First-principles data

Sn11Si (C2, #5) / r²SCAN+rVV10 / strong-absorption onset (α = 10 μm⁻¹): 0.906 eV / optical reflectivity at a wavelength of 589 nm: 64.55 % / refractive index at 589 nm: 4.876 / absorption index k at 589 nm: 4.527 / refractive index at 193 nm: 0.613 / absorption index k at 193 nm: 2.183
CsCNSe (Pnma, #62), (010) facet, 12.7-Å-thick slab / WC (remark: doubtful: it includes the strain energy of another functional's geometry) / surface energy: 0.10 J/m^2
Ca2TiSiSe2O12 (C2, #5) / DFT-PBEsol / volume per atom: 11.5 Å^3/atom
ScAg3As2O8 (C2/m, #12) / SevenNet-l3i5 (machine-learned potential) / E_form: -1.30 eV atom⁻¹
Fr4OCl2, (100) film, about 14 Å thick (on the ordered crystal's own axes), with Cs for the outermost Fr / DFT-PBEsol / IP: 2.21 eV
wurtzite-stannite Cu2HgGeS4 (Pmn21), Ga substituting for Ge, 1 in 4 / DFT-r2SCAN / cell length a: 7.680 angstrom / b-axis length: 6.555 angstrom / cell length c: 6.326 angstrom / average distance from the dopant site to its 4 nearest neighbors: 2.282 angstrom / relative change in volume per atom: 0.022 %
La8IrPt5 (I-4) / PET-OMAD-S (machine-learned potential) / C11: 87.38 GPa / C12: 61.85 GPa / C13: 60.85 GPa / C33: 83.58 GPa / C44: -0.25 GPa
BaTiV2O8 (P-3m1, #164), (10-10) facet, 9.5-Å-thick slab / vdW-DF3-opt1 / IP: 7.43 eV
ZrNb3Ti2Ge4 (Amm2, #38) / DFT-PBEsol / volume per atom: 16.5 Å^3/atom
PaCl4, (001)-oriented film, thickness ≈ 8 Å / DFT-PBEsol / cell length a: 8.290 angstrom / b-axis length: 8.290 angstrom / avg. NN distance r_NN: 2.628 angstrom / z_max − z_min of the atomic positions: 6.223 angstrom
Ba4Ag2Ga (R-3m), neutral Ag-on-Ga antisite, 28-atom cell, from the pure elements / DFT-HSE06 (remark: doubtful: it includes the strain energy of another functional's geometry) / ΔE_f: 0.37 eV
In2GaSe3 (C2/m, #12), point defect Si_In (next to 1 In and 3 Se), sublattice concentration 1/12 / r²SCAN+D3(BJ) / calculated largest energy gap near the Fermi level: 1.209 eV / calculated ε(lowest unoccupied) − ε(highest occupied): 0.000 eV